DFT results

Bi2O2(TeO3) (space group Aem2), ion: O, by: vacancy, directions: 1 by a learned potential (on structures that it relaxed and DFT didn't) => migration barrier for O by vacancies along the easiest path, by a learned potential 0.36 eV
orthorhombic MnZn5 (space group Cmmm) by r²SCAN => magnetic moment 0.00 μB/atom